non-crystalline In-Ga oxide of metal composition In:Ga = 2:1, Ga atom (bonded to 5 O; 2.86 Å from the defect) at an O vacancy (charge 0; the missing O was bonded to 2 In and 2 Ga; nearest metals In at 1.7 Å, Ga at 1.7 Å, In at 2.1 Å, Ga at 2.9 Å and Ga at 3.6 Å); HSE06 on r2SCAN geometries (remark: such values missed their lab check; a learned potential made the glass; includes a lasting rearrangement of the glass); quadrupole coupling C_Q of ⁷¹Ga: -21.4 MHz
the aqueous cleavage of the Si-C bond of SiF3-C(SiH3)3 (a cluster model of SiC or SiCO) by F⁻, 3 further explicit waters, etchant at 1 mol/L, associative path; PBE0-D3(BJ)/SMD//B3LYP-D4 (remark: this method missed its lab check; the change with temperature is unreliable; rough, as its top isn't a saddle); log10 of the Eyring rate per bond in s⁻¹ (80 °C, 1 mol/L of etchant): -1.0
hydroxylated (0001) surface of α-Al2O3 with a bridging OH density of 15.3 nm⁻², reaction Co(CO)3(NO) → Co(CO)2(NO)* + CO (neutral ligand's displacement), 1.37 nm² surface cell; rev-vdW-DF2//r2SCAN+rVV10 (remark: not checked against measurements); activation barrier (from the adsorbed state): 1.35 eV; transition-state energy (relative to the separated reactants): 0.97 eV; reverse barrier (from the adsorbed products): 0.63 eV; overall barrier (largest rise from any state to a later one, desorption included): 1.35 eV
non-crystalline In-Zn oxide of metal composition In:Zn = 5:1, In atom (bonded to 6 O; 2.53 Å from the defect) at interstitial H (charge +1; as a hydroxyl; nearest metals Zn at 2.3 Å, Zn at 2.3 Å, In at 2.5 Å, In at 2.6 Å and In at 2.7 Å); LAK on r2SCAN geometries (remark: such values missed their lab check, which had only other elements; a learned potential made the glass); quadrupole coupling C_Q of ¹¹⁵In: -275 MHz
Ga2O3 in the amorphous state, O atom (bonded to 3 Ga; to 4 Ga without the defect; 2.36 Å from the defect) at an O vacancy (charge 0; the missing O was bonded to 3 Ga; nearest metals Ga at 1.6 Å, Ga at 1.7 Å, Ga at 1.8 Å, Ga at 3.2 Å and Ga at 3.4 Å); LAK on r2SCAN geometries (remark: such values missed their lab check; a learned potential made the glass); quadrupole coupling C_Q of ¹⁷O: 2.82 MHz
a bilayer of GaSe-type GaInSe2 (Se-Ga-In-Se from the bottom) on ZrSe2 with its upper layer shifted 7/12 of the cell's long diagonal from AbC CaaC stacking, sites lettered from the bottom, anions in capitals, strained to a common lattice, AbC AbbA is at 1/3; r2SCAN+rVV10 (remark: not checked against measurements); energy relative to AbC AbbA stacking: 21.69 meV per unit cell; interlayer spacing between the facing atomic planes: 3.294 Å; electrostatic potential step (vacuum above minus below): -255.7 mV
amorphous In-Zn oxide (In:Zn = 1:1), In atom (bonded to 5 O; 2.95 Å from the defect) at an O vacancy holding two H (charge +2; as one H on metal and a hydroxyl; the missing O was bonded to 2 In and 2 Zn; nearest metals Zn at 1.9 Å, In at 2.1 Å, Zn at 2.6 Å, In at 3.0 Å and In at 3.6 Å); r²SCAN (remark: such values missed their lab check, which had only other elements; a learned potential made the glass); quadrupole coupling C_Q of ¹¹⁵In: -104 MHz; field-gradient asymmetry η: 0.70
Os_Pt defect in a free-standing 1T-PtS2 monolayer; rev-vdW-DF2 (remark: not checked against measurements); formation energy when neutral (from hcp Os and fcc Pt): 1.58 eV
non-crystalline In-Ga oxide of metal composition In:Ga = 1:5, Ga atom (bonded to 4 O; 3.61 Å from the defect) at an O vacancy (charge 0; the missing O was bonded to 3 Ga; nearest metals Ga at 1.5 Å, Ga at 1.7 Å, Ga at 1.9 Å, Ga at 3.6 Å and Ga at 3.6 Å); r²SCAN (remark: such values missed their lab check; a learned potential made the glass); quadrupole coupling C_Q of ⁷¹Ga: -17.3 MHz; field-gradient asymmetry η: 0.14
transition state for gas-phase oxidative addition of HBr to Pt(CH2CHCH2)2 to give PtH(CH2CHCH2)2Br, via the spin-singlet route; ωB97X-D3(BJ); magnitude of the imaginary frequency: 502 cm-1; total Hirshfeld charge on the first reactant's atoms: 0.31 e
the reaction Ru(cymene)(chd)* → Ru(cyclo[C(CH(CH3)2)CHCHC(CH2)CHCH])(chd)* + H* on Ru(0001) precovered with 7.5 O per nm², 1.59 nm² cell, chd: 1,3-cyclohexadiene, cymene: p-cymene; r2SCAN+rVV10//rev-vdW-DF2 (remark: the same calculation in rev-vdW-DF2 missed its lab check on clean surfaces' barriers; it binds differently on the clean surface); energy of the transition state less that on the clean surface, both relative to the gas: 1.03 eV
monoclinic ZrO2, Mg–Nb complex (MgZr–NbZr), charge -2, spin 1/2, about C1 symmetry, nucleus: O with 3 Zr at 2.13 to 2.27 Å and 1 Nb at 2.19 Å, 2.19 Å from the atom with the most spin; r2SCAN on HSE06 geometries (remark: the sign means little, as η is near 1); quadrupole coupling eQVzz/h of ¹⁷O: 0.99 MHz
interstitial O near the SiO2/4H-SiC interfaces on both polar faces, 0.6 Å into the amorphous SiO2 from interface 2, the C face, (000-1), of 4H-SiC against SiO2, bonded to 2 Si at charge 0, bonded to 2 Si at charge -2, Fermi level at the VBM of 4H-SiC, against O2 molecules; HSE (remark: one site in one model; includes a wider rearrangement of the stack; its rebonding leaves an atom further out short of a bond; the defect moves or rebonds away from this site; not converged with the cell's size; not checked against measurements); formation energy (charge -2): 3.39 eV
diamond(111), with one H on each top C atom, band of the C-H stretch of CH bonded to three C (5 modes per cell) at the reacting site before the step C-H* + Hf(NMe2)4 → C-Hf(NMe2)3* + HNMe2, 0.9 nm² cell; rev-vdW-DF2; harmonic wavenumber (intensity-weighted mean): 2847 cm-1
N1 W2 (I41/amd), diffusion of interstitial Co; optB86b-vdW on r2SCAN geometries (remark: not checked against measurements; the host's order may not be its lowest; a lower, disordered structure isn't counted); migration barrier (in all three dimensions): 2.13 eV; solution energy at the highest saddle (against bulk Co): 5.12 eV
(111) facet of SrF2, reaction Sr* + 2 F* + 2 NH3(g) → Sr vacancy + SrF2(NH3)2(g) at a top Sr atom (originally bonded to 7 F), 1.29 nm² surface cell; RPBE//r2SCAN+rVV10 (remark: not checked against measurements); overall reaction energy per atom removed: 3.79 eV
Al7 B1 N8 (Cm), Ce-for-B substitution (CeB), alloy with ordered site occupancies; DD-RSH-CAM; distance from the Ce atom to its nearest neighbour, N (charge +1): 2.17 Å; displacement of the Ce atom from the lattice site (charge +1): 0.15 Å; distance from the Ce atom to its nearest neighbour, N (charge 0): 2.29 Å; displacement of the Ce atom from the lattice site (charge 0): 0.12 Å; distance from the Ce atom to its nearest neighbour, N (charge -2): 2.26 Å; displacement of the Ce atom from the lattice site (charge -2): 0.11 Å
(101)-oriented alpha-cristobalite SiO2 with 4.9 Q3 Si-OH surface sites per nm², band of the bend of CH bonded to two C and Ru (mixed with the skeletal bend at CH bonded to two C and Ru; the 6th highest in wavenumber of 6 such; 5 modes per cell) at the reacting site after the step O-H* + RuCpEt(CO)2 → O-Ru(C5H5)(CO)2* + C2H6, cell area 1.6 nm²; r2SCAN+rVV10 (remark: such values missed their lab check in r2SCAN+rVV10; the product may have lower forms); harmonic wavenumber of the band's lowest mode: 824 cm-1; harmonic wavenumber of the band's highest mode: 876 cm-1
surface-fluorinated monoclinic HfO2(-111) (F areal density 18.3 nm⁻²), one impact of a neutral 50 eV Ne atom, θ = 0°, impact point 0.1 Å from the uppermost Hf atom, impact parameter 0.54 Å to an F at +1.8 Å and 0.10 Å to an Hf at 0 Å relative to the top, Ts = 0 K, depth positive below the highest host atom, negative above; r2SCAN molecular dynamics (remark: one trajectory, not a mean); gain in potential energy (at 26 fs): 16.48 eV; gain in potential energy (at 46.9 fs): 20.72 eV; gain in potential energy (at 66.9 fs): 20.55 eV; gain in potential energy (at 80.2 fs): 22.32 eV; gain in potential energy (at 100 fs): 22.41 eV; gain in potential energy (at 141 fs): 20.93 eV
non-crystalline In-Ga oxide of metal composition In:Ga = 3:1, In atom (neighbours O at 2.06, 2.09, 2.18, 2.24 and 2.28 Å; nearest metal Ga at 3.03 Å; 2.2 Å from the defect) at an O vacancy with one H 3.9 Å away (charge 0; as H on metal; the missing O was bonded to 1 In and 2 Ga; the metals nearest to the vacant site are Ga at 1.4 Å, In at 2.2 Å, In at 2.5 Å, In at 2.6 Å and In at 3.6 Å); LAK on r2SCAN geometries (remark: not checked against measurements; a learned potential made the glass; the isotropic part lacks core polarization; this form is never the stable one in HSE06); isotropic ¹¹⁵In hyperfine coupling: 373 MHz; principal ¹¹⁵In hyperfine value (smallest in size): 346 MHz; principal ¹¹⁵In hyperfine value (middle in size): 347 MHz; principal ¹¹⁵In hyperfine value (largest in size): 425 MHz
P on Ta's site in amorphous Cu50Ta50, mean over sites; PBEsol on r2SCAN geometries (remark: not checked against measurements; a learned potential made the glass; only 1 site gave a value; sites were chosen for an easy hop of the host's atom); barrier to hop into a neighbouring Ta vacancy: 1.06 eV
single In adatom at a close-packed step on the Al(100) surface; transition-state theory on PBEsol with r2SCAN+rVV10's prefactor (remark: the same calculation in r2SCAN+rVV10 missed its lab check on barriers; the prefactor is assumed, and may be tenfold off); rate per path of descending the step by exchange (25 °C): 4.4 s⁻¹; rate per path of descending the step by exchange (100 °C): 950 s⁻¹; rate per path of descending the step by exchange (250 °C): 430000 s⁻¹; rate per path of descending the step by exchange (400 °C): 1.3e+07 s⁻¹
amorphous In-Ga-Zn oxide (In:Ga:Zn = 4:1:1), Ga atom (bonded to 4 O; 2.46 Å from the defect) at interstitial H (charge -1; as a hydroxyl; nearest metals In at 2.4 Å, Ga at 2.5 Å, In at 2.5 Å, In at 2.6 Å and Zn at 2.7 Å); r²SCAN (remark: not checked against measurements; a learned potential made the glass; it may ionize in a larger cell; metals trap two of the electrons, and in HSE06 such forms are almost never as stable as charge +1; includes a lasting rearrangement of the glass; without the cell's charged background, about 0.2 eV higher per unit of positive charge; with the core hole its sign may differ); initial-state Ga 1s binding-energy shift (relative to its element's mean in the defect-free film): -0.10 eV; initial-state Ga 1s binding-energy shift (relative to the same atom without the defect): 0.11 eV
Ti5Si3 (P63/mcm), Hf migration by the vacancy mechanism, on Ti's site, paired with a vacancy of Ti; PBEsol on r2SCAN geometries (remark: not checked against measurements; a structure wasn't relaxed in its final electronic state); solute-vacancy binding energy (positive if they attract): 0.02 eV
a regular Si-O bond near the interface of SiO2 on the polar faces of Al0.25Ga0.75N, 1.4 Å into the amorphous SiO2 from interface 2, the N face, (000-1), of Al0.25Ga0.75N against SiO2, total charge 0, reaction: Si-O + H2 → Si-H + H-O; HSE06 + transition-state theory with a kT/h prefactor (remark: one path at one site in one model; the bonds that change differ from those named; the reactants have a lower arrangement; not checked against measurements); log10 of the zero-point-corrected forward rate per second (at 125 °C): -24.7; log10 of the zero-point-corrected forward rate per second (at 400 °C): -9.1
InMe3 adsorbed on GaAs(100)-(2×2), ending in As dimers with one H each, molecular adsorbate, areal density 0.78 nm⁻²; r2SCAN+rVV10 (remark: not checked against measurements; at best metastable, as a reacted form is lower in r2SCAN+rVV10); adsorption energy (negative if bound): -0.87 eV
β-Si3N4(0001) with Cl and NH coverages of 6.0 and 6.0 nm⁻², recoil ejection of SiCl from the surface, SiCl with 3 Si-N bonds to the surface given a translational kick straight out along the normal, its Si starting 1.80 Å under the highest atom, in a 1.50 nm² cell at 0 K; r2SCAN molecular dynamics (remark: not checked against measurements); outward kinetic energy left to the Si once it has escaped (estimated after a recoil of 33.22 eV): 1.00 eV; outward kinetic energy left to the SiCl once it has escaped (estimated after a recoil of 43.69 eV): 26.16 eV
wurtzite GaN, interstitial Au (Au_{i}), charge 0, spin 1/2, about C1 symmetry, nucleus: N with 3 Ga at 1.92 to 1.95 Å and 1 Au at 2.04 Å, 2.7 Å from the atom with the most spin; HSE; net p spin on the atom (in its PAW sphere): 0.080 electrons
surface reaction CHCCHCCHO* + O* ⟶ CHCCHCCO* + OH* on the Rh(100) slab; harmonic transition-state theory on r2SCAN+rVV10//rev-vdW-DF2 (remark: the same calculation in rev-vdW-DF2 missed its lab check on barriers); log10 of the forward rate constant in s⁻¹ (200 °C, per site at unit coverages): -2.5; log10 of the forward rate constant in s⁻¹ (300 °C, per site at unit coverages): 0.3; log10 of the forward rate constant in s⁻¹ (400 °C, per site at unit coverages): 2.3; log10 of the backward rate constant in s⁻¹ (300 °C, per site at unit coverages): 0.3
amorphous In-Zn oxide (In:Zn = 1:2), O atom (neighbours Zn at 1.95 Å (which has 5 O), Zn at 1.97 Å (4 O), Zn at 2.00 Å (5 O), In at 2.14 Å (6 O); 3.02 Å from the defect) at an O vacancy with one H 2.7 Å away (charge 0; as H on metal; the missing O was bonded to 1 In and 3 Zn; the metals nearest to the vacant site are Zn at 1.8 Å, Zn at 1.9 Å, Zn at 1.9 Å, In at 2.6 Å and In at 2.9 Å); LAK on r2SCAN geometries (remark: a learned potential made the glass; it may ionize in a larger cell; this form is never the stable one in HSE06); net s spin on the atom (in its PAW sphere): 0.004 electrons; net p spin on the atom (in its PAW sphere): 0.035 electrons
amorphous In-Ga-Zn oxide (In:Ga:Zn = 1:1:2), O atom (bonded to 2 In and 1 Ga; 3.90 Å from the defect) at an O vacancy holding one H (charge +1; as H on metal; the missing O was bonded to 1 Ga and 2 Zn; nearest metals Ga at 1.9 Å, Zn at 1.9 Å, Zn at 2.5 Å, Ga at 3.3 Å and Zn at 3.4 Å); HSE06 on r2SCAN geometries (remark: such values missed their lab check; a learned potential made the glass); quadrupole coupling C_Q of ¹⁷O: 5.39 MHz
cubic Y2O3, Bi-for-Y substitution (BiY), charge +1, spin 1/2, on the Y site with 6 O at a mean 2.28 Å, about S6 symmetry, nucleus: Y with 6 O at 2.24 to 2.33 Å, 4.03 Å from the atom with the most spin, mean of 6 alike; PBEsol on HSE06 geometries (remark: this charge is never the stable one; the isotropic part lacks core polarization); isotropic ⁸⁹Y hyperfine coupling a: -1.38 MHz; axial ⁸⁹Y hyperfine coupling b (A∥ = a + 2b): -0.36 MHz